DFT results

RbCuNb3Cl9 (P-1) / r²SCAN + spin-orbit coupling / valence spin splitting 0.00 meV / valence spin splitting coefficient α 0.00 eV Å / conduction spin splitting 0.00 meV / conduction spin splitting coefficient α 0.00 eV Å
Y2MgPd (P4/mmm) / r2SCAN / reflectance (450 nm) 46 % / reflectance (550 nm) 52 % / reflectance (633 nm) 49 % / reflectance (650 nm) 50 %
MgPtNbO6 (P42nm) / r2SCAN / sizes of spin moments (with spin-orbit coupling, Pt) 0.19 μB / net spin moment (with spin-orbit coupling) 0.68 μB per formula unit
Ba3IrO5 (Immm) / r2SCAN / mean Bader charge (Ba) 1.52 e / mean Bader charge (Ir) 1.68 e / mean Bader charge (O) -1.25 e